Within DFT (PBEsol), Li<sub>2</sub>NbAsO<sub>6</sub> (R-3, rhombohedral) is found to have an electron effective mass of 0.77 m_e.
In2MnCdF6 (#225) was studied in OFR2 (remark: not the ground state), where its electron effective mass equals 0.46 m_e.
Within r2SCAN meta-GGA, TiIrCdAl (F-43m) is found to have an electron effective mass of 1.57 m_e.
MgPb3O4 (P-43m) was studied in AM05, where its electron effective mass equals 0.80 m_e.
Within DFT-LDA, Zn<sub>3</sub>Ga<sub>3</sub>Si<sub>2</sub>TaO<sub>14</sub> (P321, trigonal) is found to have an electron effective mass of 0.34 m_e.
ScGaSe2O6F2 (Pm) was studied in OFR2, where its electron effective mass equals 0.71 m_e.
Within r2SCAN meta-GGA, Ba<sub>5</sub>V<sub>4</sub>O<sub>15</sub> (P-3m1, trigonal) is found to have an electron effective mass of 1.32 m_e.
Within rev-vdW-DF2, HfZr<sub>2</sub>S<sub>3</sub>Se<sub>3</sub> (P3m1, trigonal) is found to have an electron effective mass of 0.57 m_e.
Within WC, LuAgOS (Cmme, orthorhombic) is found to have an electron effective mass of 0.86 m_e.
Within HSE03, Ba<sub>2</sub>PbSrO<sub>4</sub> (P4/mmm, tetragonal) is found to have an electron effective mass of 0.38 m_e.
Within HSE06 hybrid DFT, Sr<sub>2</sub>AgAs (Fm-3m, cubic) (remark: doubtful: the gap is so narrow that the bands may be inverted) is found to have an electron effective mass of 0.14 m_e.
Hg<sub>3</sub>PbSe<sub>4</sub> (P-43m, cubic) was studied in DFT-LDA (remark: doubtful: the gap is so narrow that the bands may be inverted), where its electron effective mass equals 0.21 m_e.
Mg2YNbO6 (R3) was studied in r²SCAN+D3(BJ) (remark: doubtful), where its electron effective mass equals 2.14 m_e.
Within DFT (PBEsol), Lu<sub>3</sub>ScS<sub>8</sub> (P1, triclinic) is found to have an electron effective mass of 0.40 m_e.
SrMgO<sub>4</sub> (C2, monoclinic) was studied in r²SCAN+D3(BJ)-ATM, where its electron effective mass equals 1.50 m_e.
ScLuO<sub>3</sub> (P-6m2, hexagonal) was studied in HLE17, where its electron effective mass equals 0.62 m_e.